## trigonal Ba2 Cd1 O3 in P-3m1
r²SCAN results
electron effective mass m*: 0.39 m_e

## rhombohedral O6 Pb1 Sb2 Sn1 in R3
PBEsol results
mass per unit volume: 5.913 g/cm^3
⟨dNN⟩: 2.034 angstrom
unit-cell edge length a: 6.036 angstrom
unit-cell parameter c: 17.77 angstrom
mean Sb-site bond distance (CN = 6): 2.653 angstrom